[r2SCAN+rVV10 shifted to the HSE06 gap] C6H34B20N2O2 [P-1, No. 2]: long-wavelength refractive index = 1.79, optical dielectric constant = 3.20, real part of the complex refractive index at 589 nm = 1.83, double refraction at long wavelengths = 0.189, 589 nm birefringence = 0.225, Abbe number (νd) = 26
[r2SCAN+rVV10] La4NSbSi [Cmcm, No. 63]: ρ × λ (worst axis) = 55.8 ×10⁻¹⁶ Ω m², current spin polarization = 2 %
[r2SCAN+rVV10] Ba3PAt2 [C2/m]: D(EF) = 0.49 per eV per atom
[hybrid DFT (HSE06)] NaLiRhO3 [C2/m]: largest sphere-integrated Rh moment magnitude = 0.59 μ_B, largest sphere-integrated O moment magnitude = 0.12 μ_B
[DFT (r2SCAN)] Tl6UO12 [R-3]: calculated smallest direct gap including spin–orbit coupling (SOC) = 0.72 eV
[r2SCAN+rVV10 shifted to the HSE06 gap] Na2Y(CO3)2(OH) [C2/c, No. 15]: long-wavelength refractive index = 1.60, optical dielectric constant = 2.57, real part of the complex refractive index at 589 nm = 1.62, double refraction at long wavelengths = 0.069, 589 nm birefringence = 0.072, Abbe number (νd) = 64
[r2SCAN+rVV10] C17H14N2O [P-1]: mean C Bader volume = 10.6 Å³, mean H Bader volume = 6.0 Å³, mean O Bader volume = 15.9 Å³, mean N Bader volume = 17.3 Å³
[r2SCAN+rVV10] Ba2BiCdSb [Cmc21, No. 36]: main component Vzz of the EFG tensor at Cd = -4.66 ×10²¹ V/m², EFG asymmetry parameter η at the Cd site = 0.64, main component Vzz of the EFG tensor at Bi = -49.3 ×10²¹ V/m², EFG asymmetry parameter η at the Bi site = 0.81, Bi quadrupolar coupling magnitude = 503 MHz, highest nuclear quadrupole resonance frequency of bismuth = 79.3 MHz
[hybrid DFT (HSE06)] HoNaNiO6W [P21, No. 4] (remark: 4f levels left out): calculated band gap = 4.35 eV
[DFT (r2SCAN)] Co3NiTi6 [P21/m, No. 11]: formation energy = -0.21 eV per atom
[DFT (r2SCAN)] Cl5H3IrK2N [Pnma, No. 62]: ΔE(VB1–VB2) = 0.00 eV
[DFT (r2SCAN)] Bi2MoZr6 [P-62m, No. 189]: R at λ = 450 nm = 48 %, R at λ = 550 nm = 51 %, R at λ = 633 nm = 54 %, R at λ = 650 nm = 55 %
[DFT (r2SCAN)] Mo6Nb2W [C2/m, No. 12]: formation energy = -0.07 eV per atom
[DFT (r2SCAN)] Au3Ba2Zn6 [P-62m, No. 189]: real permittivity ε′ at 633 nm = -13, ε2 at 633 nm = 18
[r2SCAN+U] CaMn(PO4)2 [P-3]: Mn quadrupolar coupling magnitude = 10.7 MHz, highest nuclear quadrupole resonance frequency of manganese = 3.20 MHz, main component Vzz of the EFG tensor at P = -2.96 ×10²¹ V/m², EFG asymmetry parameter η at the P site = 0.00
[r2SCAN+rVV10] Au2KLaSb2 [P-3m1, No. 164]: electronic density of states N(EF) with SO coupling = 0.15 per eV per atom